Computed values

* tetragonal MgMnPd$_6$ (I4mm, no. 107): DFT-r2SCAN Mn–Pd nearest-neighbor distance 2.74 Å, nearest-neighbour spacing d(Pd–Pd) 2.75 Å, Mg–Pd nearest-neighbor distance 2.77 Å
* monoclinic Au$_6$Zn$_2$Ge (C2/m, no. 12): DFT-r2SCAN Au–Ge nearest-neighbor distance 2.61 Å, Au–Zn nearest-neighbor distance 2.70 Å
* orthorhombic SrCo$_2$O$_4$ (Pmmn, no. 59): r2SCAN+U Co–O nearest-neighbor distance 1.89 Å, Sr–O nearest-neighbor distance 2.38 Å
* MgRhCuZn (Pmmm): DFT-r2SCAN Mg–Cu nearest-neighbor distance 2.64 Å, Rh–Zn nearest-neighbor distance 2.64 Å
* C12H10Cl2N2Zn (P-1): r2SCAN+rVV10 H–C nearest-neighbor distance 1.08 Å, N–C nearest-neighbor distance 1.34 Å, nearest-neighbour spacing d(C–C) 1.35 Å, N–Zn nearest-neighbor distance 2.04 Å, Zn–Cl nearest-neighbor distance 2.23 Å
* LaZr2 (Cmcm): DFT-r2SCAN nearest-neighbour spacing d(Zr–Zr) 3.11 Å, nearest-neighbour spacing d(La–La) 3.34 Å
* tetragonal Ti$_2$Pt$_9$Sn (P4/mmm, no. 123): DFT-r2SCAN Ti–Pt nearest-neighbor distance 2.73 Å, nearest-neighbour spacing d(Pt–Pt) 2.75 Å, Pt–Sn nearest-neighbor distance 2.79 Å
* AsBa4BiI2 (P2/m): r2SCAN+rVV10 Ba–As nearest-neighbor distance 3.28 Å, Ba–Bi nearest-neighbor distance 3.41 Å, Ba–I nearest-neighbor distance 3.65 Å